Computed values

## fluorinated rutile SnO2(110) (9.3 F/nm²), top Sn atom (originally bonded to 5 O and 1 F) carrying 1 tfac (the surface has 1 F fewer; tfac = trifluoroacetylacetonate), 1.29 nm² surface cell
r2SCAN+rVV10 results
remark: sensitive to the slab's thickness
Bader charge of the Sn atom: 2.64 e
total Bader charge of the ligands: -0.57 e
outward displacement of the Sn atom: -0.05 Å
length of the Sn atom's shortest bond to the surface: 2.05 Å
number of the Sn atom's remaining bonds to the surface: 5